Calculated properties

1. the reaction Rh(CH3CH(CH2)CH3)F5* → RhF5* + CH3CH(CH2)CH3* on Al/Rh-terminated RhAl(110): harmonic transition-state theory on r²SCAN+rVV10//rev-vdW-DF2 (remark: the same calculation in rev-vdW-DF2 missed its lab check on barriers; only an estimate, as no saddle converged; a reactant or product has no intact minimum) log10 of the backward rate constant in s⁻¹ (300 °C, per site at unit coverages) -6.5
2. Si(100)-(2×1) with every dimer capped by one OH and one H, the OH groups aligned on one side of the row, C atom (in C12H33HfN4; bonded to 2 H, N and C; C-N 1.45 Å, C-C 1.53 Å; one of 3 alike) of reacted Hf(NEtMe)4 (turned into C12H33HfN4 (with H from the slab, on O)), coverage = 0.42/nm2: r²SCAN ΔSCF on r²SCAN+rVV10 geometries (remark: its lab check passed, but had no case like this; other products may be lower) core-level C 1s binding energy (from the vacuum level of the adsorbate-free surface, calibrated to one measured line) 290.27 eV
3. gas-phase formation of MoO2ClI and AlCl2I from MoO2I2 and AlCl3 via ligand exchange: collision-limit rate theory on PW6B95-D3(BJ)//ωB97X-D3(BJ) (remark: not checked against measurements; no saddle was found, and the real rate may be far lower) log10 of an upper bound on the rate constant in cm³ molecule⁻¹ s⁻¹ (100 °C, high-pressure limit) -10.9, log10 of an upper bound on the rate constant in cm³ molecule⁻¹ s⁻¹ (200 °C, high-pressure limit) -10.4, log10 of an upper bound on the rate constant in cm³ molecule⁻¹ s⁻¹ (300 °C, high-pressure limit) -10.2, log10 of an upper bound on the rate constant in cm³ molecule⁻¹ s⁻¹ (400 °C, high-pressure limit) -10.0
4. amorphous Si3N4 with 4.3 NH2 and 4.3 NH per nm², C atom (bonded to 3 H and N; C-N 1.46 Å) of intact adsorbed Zr(NMe2)4, coverage 0.86 per nm²: PBEsol ΔSCF on r²SCAN+rVV10 geometries (remark: its lab check passed, but had no case like this; one small patch, and a learned potential made the glass; the surface is metastable, as it has a lower form; partly dissociated, with a bond stretched by over 18%; a bond of the surface opens) core-level C 1s binding energy (from the vacuum level of the adsorbate-free surface, calibrated to one measured line) 289.04 eV
5. Cl-substituted α-Al2O3(0001) (initially bare, 7.3 O replaced per nm², 2 Cl per replaced O), removal of one surface atom as AlCl3(g), 1.37 nm² supercell: HSE06//r²SCAN+rVV10 (remark: not checked against measurements; a rebuilt layer, which a real surface needn't reach; an upper bound) removal energy (at the easiest site found, with any ligands taken from the surface) 0.70 eV
6. a-In–Ga–Zn–O with cation ratio In:Ga:Zn = 5:1:6, O atom (bonded to 2 In and 1 Zn; to 3 In and 1 Zn without the defect; 2.80 Å from the defect) at an O vacancy holding two H (charge 0; as two H on metals; the missing O was bonded to 1 In, 1 Ga and 1 Zn; nearest metals Zn at 1.9 Å, Ga at 1.9 Å, In at 2.3 Å, Zn at 3.4 Å and Zn at 3.5 Å): r2SCAN meta-GGA (remark: not checked against measurements; a learned potential made the glass; with the core hole its sign may differ) initial-state O 1s binding-energy shift (relative to its element's mean in the defect-free film) -0.64 eV, initial-state O 1s binding-energy shift (relative to the same atom without the defect) -0.16 eV
7. amorphous Ga-Zn mixed oxide with a molar Ga-to-Zn ratio of 5:1, Ga atom (neighbours O at 1.88, 1.89, 1.90 and 2.10 Å; nearest metal Ga at 2.74 Å; 1.93 Å from the defect) with the most spin in its sphere at an O vacancy (charge +1; the missing O was bonded to 3 Ga and 1 Zn; nearest metals Ga at 1.6 Å, Ga at 1.9 Å, Zn at 2.6 Å, Ga at 2.8 Å and Ga at 3.6 Å): r2SCAN meta-GGA (remark: a learned potential made the glass; this form is never the stable one in HSE06) net s spin on the atom (in its PAW sphere) 0.053 electrons, net p spin on the atom (in its PAW sphere) 0.078 electrons, net d spin on the atom (in its PAW sphere) 0.014 electrons
8. amorphous In-Ga-Zn oxide (In:Ga:Zn = 1:3:6), In atom (bonded to 4 O; to 5 O without the defect; 2.69 Å from the defect) at an O vacancy holding two H (charge +2; as one H on metal and a hydroxyl; the missing O was bonded to 1 In, 1 Ga and 1 Zn; nearest metals Ga at 2.1 Å, Zn at 2.5 Å, In at 2.7 Å, Zn at 3.3 Å and Ga at 3.5 Å): HSE06 on r²SCAN geometries (remark: such values missed their lab check, which had only other elements; a learned potential made the glass) quadrupole coupling C_Q of ¹¹⁵In 672 MHz
9. gas-phase dissociative electron attachment e⁻ + GeCl3(NEt2) → GeCl3⁻ + NEt2: B2GP-PLYP-D3(BJ)//ωB97X-D3(BJ) (remark: not checked against measurements) thermochemical threshold energy at 0 K -0.66 eV
10. gallium phosphide (F-43m), Sb solute atom at an P lattice site, coherent TB on (111),, rotational twin, q = 0, referenced to the corresponding bulk site: r²SCAN (VASP) (remark: not checked against measurements) site energy (1.2 Å from the fault's middle towards the cation face, in hexagonal stacking) -0.031 eV, site energy (2.0 Å from the fault's middle towards the anion face, in cubic stacking) -0.011 eV, site energy (4.3 Å from the fault's middle towards the cation face, in cubic stacking) -0.001 eV, site energy (5.1 Å from the fault's middle towards the anion face, in cubic stacking) 0.000 eV, site energy (7.5 Å from the fault's middle towards the cation face, in cubic stacking) 0.000 eV
11. Si dangling bond (backed by two Ge and one Si) with added F near the interface of HfO2/SiO2 on Si0.75Ge0.25(001) strained to Si, lower Si0.75Ge0.25 (001) face against SiO2, interface 4, 0.6 Å into Si0.75Ge0.25: r2SCAN meta-GGA (remark: one site in one model; shallow levels aren't counted; a lower structure may be missing) stable charge across the gap of Si0.75Ge0.25 0.00 e
12. Y2Rh3Sn5 (Cmc21), r2SCAN-optimized geometry with lattice parameters a < c < b: DFT (PBEsol) ballistic conductance per area (across the (111) plane) 0.469 ×10¹⁵ S/m²
13. interstitial O in a stack of amorphous SiO2 between Pt(111) electrodes, 3.9 Å inside the electrode from interface 1, 9.9×10¹³ per cm²: r2SCAN meta-GGA (remark: one site in one model; includes a wider rearrangement of the stack; only its sign was checked against measurements) shift of the electron barrier (positive if the effective work function rises) -0.01 eV
14. hydroxylated monoclinic HfO2(-111) surface (2.3 terminal OH/nm², 2.3 bridging OH/nm²), C atom (in C6H15O3Si; bonded to 2 H, O and C; one of 3 alike) of the adsorbed product of the step O-H* + Si(OEt)4 → O-Si(OEt)3* + EtOH, coverage = 0.76/nm2: r²SCAN ΔSCF on r²SCAN+rVV10 geometries (remark: not checked against measurements; the product may have lower forms) core-level C 1s binding-energy shift (relative to C bonded to 2 H, O and C in gaseous Si(OEt)4) -0.74 eV, initial-state part of the C 1s shift (relative to C bonded to 2 H, O and C in gaseous Si(OEt)4) 0.42 eV, final-state (screening) part of the C 1s shift (relative to C bonded to 2 H, O and C in gaseous Si(OEt)4) -1.16 eV
15. a-In–Ga–Zn–O with cation ratio In:Ga:Zn = 3:2:1, Ga atom (bonded to 4 O; 3.97 Å from the defect) at interstitial H (charge +1; as a hydroxyl; nearest metals Ga at 2.4 Å, Zn at 2.5 Å, Ga at 3.1 Å, In at 3.2 Å and Zn at 3.7 Å): LAK on r²SCAN geometries (remark: such values missed their lab check; a learned potential made the glass) quadrupole coupling C_Q of ⁷¹Ga -12.8 MHz
16. the gas-phase dissociation Co(CO)(NO)(SMe2) → Co(CO)(SMe2) + NO: r²SCAN-D4//ωB97X-D3(BJ) (remark: not checked against measurements) bond dissociation energy at 0 K 2.50 eV
17. h-BN on monolayer WSe2, N atom (bonded to 3 B at 1.44 Å; 1.8 Å into the h-BN from the interface) in a stack: HSE06 on HSE06+D3(BJ) geometries (remark: one small model of the interface) intrinsic-atomic-orbital (IAO) charge of N (ground state) -0.46 e
18. extra ruthenium atom in fluorosilicate glass (SiOF) with F content of 7%, defect charge +2, EF at mid-gap, mean over cells (lowest-energy site in each): HSE06 on r²SCAN geometries (remark: not checked against measurements; the glass is a bond-switching model) solution energy (against a free Ru atom) 0.15 eV
19. F-43m InAs host with bismuth incorporated at 3.12% of the arsenic lattice positions (5.6×10²⁰ cm⁻³), non-SOC calculation, ordered array of charge-neutral dopants, undoped r2SCAN+rVV10 cell parameters: TASK on r²SCAN geometries (remark: not checked against measurements) shift of the valence band edge on doping (aligned at the host's cores) 0.073 eV, spectral weight kept by the valence band edge 95 %, share of the valence band edge on Bi 7.1 %, shift of the conduction band edge on doping (aligned at the host's cores) 0.016 eV, spectral weight kept by the conduction band edge 99 %, share of the conduction band edge on Bi 1.2 %
20. ring-opening reaction of cyclo[CCH(O)CHCHCH]* to adsorbed CCHCHCHCHO over Rh(211): harmonic transition-state theory on RPBE//rev-vdW-DF2 log10 of the forward rate constant in s⁻¹ (200 °C) 7.6, log10 of the forward rate constant in s⁻¹ (300 °C) 8.7, log10 of the forward rate constant in s⁻¹ (400 °C) 9.5, log10 of the backward rate constant in s⁻¹ (300 °C) -1.9
21. (10-10) face of AlN with all outermost Al singly NH2-terminated and all outermost N singly H-terminated, reaction NH2* + H2S → SH* + NH3 (surface group's replacement), cell area 0.93 nm²: transition-state theory on rev-vdW-DF2//r²SCAN+rVV10 (remark: not checked against measurements) log10 of the rate constant of crossing the barrier in s⁻¹ (from an intermediate, 300 °C) 2.4, log10 of the rate constant of crossing the barrier in s⁻¹ (from an intermediate, 400 °C) 3.9
22. the reaction SiHF* → SiF* + H* on Si-terminated C54-TiSi2(111): rev-vdW-DF2 (remark: the surface itself rearranges) Si-H distance in the transition state (breaking bond) 1.85 Å, magnitude of the transition state's imaginary frequency (rigid slab) 117 cm-1, net Bader charge on the adsorbate in the transition state -0.41 e, zero-point correction to the forward barrier -0.07 eV
23. H interstitial defect near the SiO2–GaN(1-100) interface, 5.7 Å into the GaN from interface 1, bonded to 1 Ga + 1 N at charge +1, bonded to 3 Ga at charge -1, Fermi level at the VBM of GaN, against H2 molecules: HSE06 hybrid DFT (remark: one site in one model; the H stays a proton, with its electrons on the stack's own atoms; not checked against measurements) formation energy (charge 0) 2.70 eV
24. polar orthorhombic Hf0.5Zr0.5O2 with both Ge substitution (3.12% of cation sites) and uncompensated O-site vacancies (3.12% of O sites), fully relaxed at zero stress, one Zr16Hf15GeO62 special quasirandom structure, uniform switching path that exchanges the polar and spacer layers: r²SCAN+rVV10 mean travel of the anions relative to the cations 0.524 Å, effective charge of an anion over its travel -2.06 e
25. near-interface V_As at the cation-terminated In0.5Ga0.5As(001)/Al2O3 interface, at a depth of 7.9 Å in In0.5Ga0.5As from interface 2 with Al2O3, bottom In0.5Ga0.5As(001) face with cation termination, site with bonds to 2 Ga and 2 In: HSE06 hybrid DFT (remark: one site in one model; one charge is only metastable; includes a wider rearrangement of the stack; this method missed its lab check; includes rebonding) vertical level above valence band of In0.5Ga0.5As (charge -2 to -1) 0.62 eV, relaxation energy after the vertical transition (charge -2 to -1) 0.50 eV, mass-weighted displacement ΔQ between the charge states (-1/-2) 9.8 amu^½ Å
26. decomposition CH3NCCH2* → CH2CNCH2* + H* over Si-terminated IrSi(011), indexed with b < a < c: rev-vdW-DF2 C-H distance in the transition state (breaking bond) 1.83 Å, magnitude of the transition state's imaginary frequency (rigid slab) 327 cm-1, net Bader charge on the adsorbate in the transition state -0.68 e, zero-point correction to the forward barrier -0.18 eV
27. layered hexagonal (flat-constrained) Al0.67Sc0.33N anion-doped with O on 12.5% of anion sites and charge-compensated by vacancies on 4.17% of cation sites, stress-free, Al30Sc16N42O6 SQS supercell, one configuration: r²SCAN+rVV10 effective coordination number of Al 4.5, mean bond length of Al 1.966 Å, effective coordination number of Sc 4.8, mean bond length of Sc 2.095 Å, effective coordination number of N 4.5, mean bond length of N 2.005 Å
28. Cl-loss channel forming MoCl2Br2⁻ in DEA to gaseous MoCl3Br2: B2GP-PLYP-D3(BJ)//ωB97X-D3(BJ) (remark: not checked against measurements) thermochemical threshold energy at 0 K -0.63 eV
29. GaAs (001) (clean, c(4x4) beta reconstruction), neutral Si atom on Ga's site, 1.28 nm² supercell: r²SCAN+rVV10 mean length of the Si atom's bonds to the host (in the third atomic layer) 2.38 Å, mean length of the Si atom's bonds to the host (in the fifth atomic layer) 2.39 Å, mean length of the Si atom's bonds to the host (in the seventh atomic layer) 2.38 Å, mean length of the Si atom's bonds to the host (in the ninth atomic layer) 2.39 Å
30. tungsten (Im-3m), interstitial phosphorus diffusion, exposed to P2 at 1 bar, extrapolated from infinite dilution, ignoring compound formation: RPBE + harmonic transition-state theory on rescaled r²SCAN geometries and vibrations (remark: not checked against measurements; the barrier differs much at the rougher settings that chose the path) log10 of the permeability in atoms/(m s) (100 °C) -52.9, log10 of the permeability in atoms/(m s) (400 °C) -21.8, log10 of the permeability in atoms/(m s) (800 °C) -7.4
31. gas-phase dissociative electron attachment e⁻ + InMe2(OH2) → InMe2⁻ + H2O: ωB97M-V//ωB97X-D3(BJ) (remark: not checked against measurements) thermochemical threshold energy at 0 K -0.93 eV
32. pentamolybdenum trisilicide (I4/mcm), vacancy-mediated Si self-diffusion jump, intra-sublattice jump on Si 4a, d = 2.45 Å, fractional Δr = (0, 0, -0.5): LAK + a wind-force scattering model (remark: the same calculation in r2SCAN missed its lab check; the calculated sign isn't robust; its sign is often wrong in transition metals) electron-wind coefficient K, the wind's effective charge times the resistivity (negative if pushed along the electron flow) (current along the jump) 10 μΩ cm